Simulation summary

## AlN2Ti in I41/amd, no. 141, vacancy-mediated Pt diffusion, alloy with ordered site occupancy, diffusing atom at a N lattice site, forming a pair with a missing N atom
r2SCAN results
remark: this method missed its lab check; diffusion in real samples may be far faster
equilibrium-vacancy diffusion activation energy with the chemical potential set by N2: 6.82 eV

## Rh(CH2CHCH2)3(a) → Rh(CH2CHCH2)2(a) + CH2CHCH2(a) on oxygen-precovered rhodium (111) at 10.2 O nm⁻², in-plane cell area 1.57 nm²
harmonic transition-state theory on optB88-vdW//rev-vdW-DF2 results
remark: the same calculation in rev-vdW-DF2 missed its lab check on clean surfaces' barriers; the path may rise further; only an estimate, as no saddle converged; may be too fast, as any rise to the separated fragments isn't counted
log10 k_fwd (s⁻¹) at 200 °C: 11.3
log10 k_fwd (s⁻¹) at 300 °C: 11.5
log10 k_fwd (s⁻¹) at 400 °C: 11.6

## hydroxyl-covered (0001) face of alpha-Al2O3 with 15.3 bridged OH groups/nm², band of the bend of OH bonded to two Al (mixed with the bend of OH bonded to two Al and Hf; the lower in wavenumber of 2 such; 3 modes per cell) at the reacting site after the step O-H* + HfI4 → O-HfI3* + HI, in-plane cell area of 1.4 nm²
rev-vdW-DF2 results
remark: such values missed their lab check in r2SCAN+rVV10; the product may have lower forms
intensity-weighted mean harmonic frequency: 821 cm^-1

## LuCu2Si2 in I4/mmm, r2SCAN structure
LAK + Boltzmann transport with a constant relaxation time results
remark: the same calculation in r2SCAN missed its lab check on Hall coefficients for a constant mean free path
low-field ordinary Hall constant at 295 K for a field applied along the a direction (positive if hole-like): 1.36 ×10⁻¹⁰ m³/C
initial slope dρ_H/dB of the ordinary Hall resistivity at 295 K for B ∥ c (negative if electron-like): 0.215 ×10⁻¹⁰ m³/C
ordinary R_H at 295 K (low-field limit, directional average, negative if electron-like): 0.979 ×10⁻¹⁰ m³/C

## Cl adatom on Cu(111), Cl coverage 2.0 atoms/nm², lowest-energy site
r²SCAN+rVV10 on rescaled rev-vdW-DF2 geometries results
remark: the same calculation in rev-vdW-DF2 missed its lab check on pure metals
adsorption energy (Cl taken from gaseous HCl minus ½ H2, negative if exothermic): -1.34 eV

## SiO2 on relaxed Si0.75Ge0.25(001), Ge atom (bonded to 1 H at 1.52 Å and 3 Si at 2.41 to 2.42 Å; 0.6 Å into the Si0.75Ge0.25 from the interface) in a stack
PBEsol ΔSCF on HSE06 geometries results
remark: atoms' shifts narrowly missed their lab check; one small model of the interface; the alloy is an ordered stand-in
Ge 2p binding energy shift relative to the average inside the Si0.75Ge0.25 layer: 0.17 eV
initial-state shift ΔE_B of the Ge 2p level relative to its mean in the interior of the Si0.75Ge0.25: -0.12 eV
screening contribution to the Ge 2p binding energy shift relative to the average in the Si0.75Ge0.25 interior: 0.29 eV

## the reaction SiCl3CH3* → SiCl2CH3* + Cl* on Ru(0001)
r²SCAN+rVV10//rev-vdW-DF2 results
remark: the same calculation in rev-vdW-DF2 missed its lab check
E_a from the adsorbed reactant: 0.51 eV
apparent activation energy relative to the gas-phase reactant: -0.37 eV

## Mo(HF)(NH)F3 on Mo/N-terminated β-Mo2N(001)
rev-vdW-DF2 results
total net Bader charge summed over the adsorbate atoms: -1.31 e
ΔΦ_ads at an area of 1.08 nm² per adsorbate: -0.03 eV
highest harmonic wavenumber of the adsorbate: 3560 cm^-1

## Au(111) (clean surface), ordered monolayer of the thiol C18H38S (R-SH → RS* + ½ H2, R = octadecyl), Γ = 5.49 molecules nm⁻², 2/cell
rev-vdW-DF2 results
remark: this kind of calculation missed its lab check; without the metal adatoms that real thiolates bind; without the herringbone reconstruction
film thickness from the topmost atom of the uncoated substrate to the topmost atom of the monolayer, ignoring hydrogen: 23.4 angstrom

## clean C54-TiSi2(001) surface, reaction Ru(acac)2(CO)2 → Ru(acac)(CO)2* + acac* (with further changes of bonds; Ru(acac)2(CO)2 = bis(acetylacetonato)dicarbonylruthenium), lateral cell area 1.57 nm², under 10 Pa of gas
transition-state theory on optB88-vdW//r²SCAN+rVV10 results
remark: r2SCAN+rVV10 missed its lab check on sticking probabilities; a higher saddle may lie on the way; a lower, reacted state exists; crowded by its periodic images; includes a rearrangement of the surface; its electronic state is in doubt; other bonds change too; the adsorbed molecule has a nearly broken bond; the slab has a lower form
activation energy for reaction out of the adsorbed state from the Arrhenius equation at 250 °C: 1.13 eV
log10[k(250 °C)/s⁻¹] for the adsorbed precursor state reacting: 4.0
log10 of the forward rate per site in s⁻¹ at 250 °C, ignoring the reverse reaction: 3.8

## gaseous SbI3, name: antimony triiodide
CCSD(T)//ωB97X-D3(BJ) results
remark: not checked against measurements
vertical ionization potential: 8.91 eV
adiabatic ionization energy (rearranged cation): 8.94 eV
adiabatic electron affinity E_ea: 2.18 eV

## Ta(NH)Cl2* dissociation to TaNCl2* + H* over ε-TaN(10-11) with N termination
r²SCAN+rVV10//rev-vdW-DF2 results
remark: the same calculation in rev-vdW-DF2 missed its lab check; the barrier may be far too high, as the path may not begin at the reactant's lowest pose
E_a from the adsorbed reactant: 1.18 eV